{"formula": "In2Al3AsP4", "sg": "R3m", "case": "+0.8% biaxial strain in the (0001) plane", "xc": "DFT (PBEsol)", "hole mass (harmonic mean over directions) [m_e]": 0.251, "energy relative to the unstrained cell [meV/atom]": 1.410, "mean in-plane stress, positive in tension [GPa]": 1.226}
{"formula": "triclinic AuClI₂K₄", "sg": "P1̄", "xc": "DFT (r2SCAN)", "remark": "doubtful", "hole mass (harmonic mean over directions) [m_e]": 2.100}
{"formula": "cubic NaNbO₃", "case": "under an applied pressure of 8 GPa", "xc": "hybrid DFT (HSE06)", "remark": "doubtful", "hole mass (harmonic mean over directions) [m_e]": 1.453}
{"formula": "CdAuF5", "sg": "P-1", "case": "on the lattice of CaAuF5", "xc": "MVS", "remark": "doubtful", "hole mass (harmonic mean over directions) [m_e]": 1.794}
{"formula": "YGaO3", "sg": "Pm-3m", "case": "on the lattice of LaGaO3", "xc": "DFT (PBEsol)", "hole mass (harmonic mean over directions) [m_e]": 0.780}
{"formula": "monoclinic AlNbO4", "sg": "C2/m", "xc": "r2SCAN+rVV10", "remark": "doubtful", "hole mass (harmonic mean over directions) [m_e]": 2.922}
{"formula": "tetragonal AgHgPS₄", "sg": "I4̄", "case": "lattice parameters set to NaHgPS₄ values", "xc": "DFT (PBEsol)", "hole mass (harmonic mean over directions) [m_e]": 0.801}
{"formula": "tetragonal Al₂Ca₃O₆", "sg": "I4/mmm", "xc": "LAK", "hole mass (harmonic mean over directions) [m_e]": 1.054}